| Formula | System | Functional | Remark | Isotropic 115In hyperfine splitting constant of the atom bearing the most spin density, in the +3 charge state [MHz] |
|---|---|---|---|---|
| In on P's site near the interface of Al2O3 on In-terminated InP(001) | 1.1 Å into the InP from interface 2, the lower cation-terminated (001) face of InP against Al2O3, at a site bonded to 4 In | DFT-HSE06 | one site in one model; this method missed its lab check | 2517.5 |